Computed values

Compound  System  Theory  Remark  Shortest Al–Ir interatomic distance [Å]  Bader charge on the aluminum solute [e]  Δδn (normal expansion, relative to clean GB) [Å]
Al at the Σ = 9 (114)[1-10] symmetric tilt grain boundary in fcc Ir  occupying Ir lattice sites, 0.8 solutes per nm²  r2SCAN  a lower structure may exist  2.54  2.26  -0.02